First-principles data

Within MS2, titanium-site tantalum (Ta_Ti) (site 3 of 5) in monoclinic Ti5Pd2NiSi8 (Pm, no. 6) (Ta doping level: 20%) is found to have a DOS within ~0.4 eV of E_F of 0.463 states/eV per atom. monoclinic TiTa3NbC5 (Cm, no. 8) was studied in optB88-vdW, where its DOS within ~0.4 eV of E_F equals 0.306 states/eV per atom. Within HSE, V substituting for Mo (next to 2 Mo, 6 Si and 4 Ta) in TiMo2TaSi4 (Pmm2) (1 in 8) is found to have a DOS within ~0.4 eV of E_F of 0.355 states/eV per atom. Within r²SCAN, Ta2NbCo2Cu (I4/mmm) is found to have a DOS within ~0.4 eV of E_F of 0.958 states/eV per atom and an enthalpy of mixing ΔH_mix from the P4/mmm end members Ta3Co2Cu and Nb3Co2Cu of -5.844 meV/atom. Within r²SCAN, Sc4SnS3 (Cmmm) is found to have a DOS within ~0.4 eV of E_F of 0.440 states/eV per atom. tetragonal Y5SiSe4 (I4/m, no. 87) was studied in HSE, where its DOS within ~0.4 eV of E_F equals 0.359 states/eV per atom. Within r²SCAN, orthorhombic BaNb6ZnO9 (I2_12_12_1, no. 24) (large pair separation) is found to have a DOS within ~0.4 eV of E_F of 0.333 states/eV per atom. Within r2SCAN+D3(BJ), a neutral ruthenium vacancy defect (Vac_Ru) in tetragonal Ti3RuCu2 (P4/mmm, no. 123) (24-atom simulation cell) is found to have a DOS within ~0.4 eV of E_F of 0.856 states/eV per atom, a spin polarization ratio near the Fermi energy of 1.01 % and a maximum site-projected spin moment of 0.852 Bohr magnetons.